tetragonal GeO2 (110) on top of cubic HfO2 (110)
functional: r2SCAN+rVV10 with HSE06 band edges
band offset VBM(GeO2) − VBM(HfO2): 0.17 eV
band offset CBM(GeO2) − CBM(HfO2): -1.51 eV

Zn0.25Mg0.75S0.5625Se0.4375–ZnSe heterointerface, (001) orientation, at the in-plane lattice constant of ZnSe
functional: HSE06 + spin-orbit coupling
band offset CBM(ZnSe) − CBM(Zn0.25Mg0.75S0.5625Se0.4375): -0.312 eV
band offset VBM(Zn0.25Mg0.75S0.5625Se0.4375) − VBM(ZnSe): -0.907 eV
computed band gap of Zn0.25Mg0.75S0.5625Se0.4375: 3.542 eV
computed band gap of ZnSe: 2.323 eV